Simulation summary

compound & case & functional & remark & IR intensity per cell from the dynamic dipole normal to the surface [km/mol] \\
\hline
(101) surface of α-cristobalite SiO2 with 4.9 Q³ silanols/nm² & band of the O-H stretch of weakly hydrogen-bonded OH bonded to Ru and Si (one mode per cell) at the reacting site after the step O-Ru(EtCp)* + N2H4 → O-Ru(NHNH2)* + EtCpH (earlier: Ru(EtCp)(dmpd) binds at O-H and loses dmpd as Hdmpd; dmpd = 2,4-dimethylpentadienyl), 1.6 nm² cell & rev-vdW-DF2 & not checked against measurements; the product may have lower forms & 1.0 \\